Simulation summary

Compound; System; Theory; Result
[VF₄(H₂O)₂]²⁻(aq); octahedrally coordinated, quartet spin state; B3LYP-D4/C-PCM with 12 explicit outer waters; "average first-shell V–F distance 2.101 Å; average V–OH₂ bond length 2.226 Å; number of solute–outer water hydrogen bonds with the solute as donor 4; number of hydrogen bonds donated to the solute by outer-shell water molecules 11"
[VOF₅]²⁻(aq); singlet state, octahedral geometry; B3LYP-D4/C-PCM with 12 explicit outer waters; "average first-shell V–F distance 1.904 Å; mean V–O(oxido) bond length 1.575 Å; number of solute–outer water hydrogen bonds with the solute as donor 0.00; number of hydrogen bonds donated to the solute by outer-shell water molecules 7"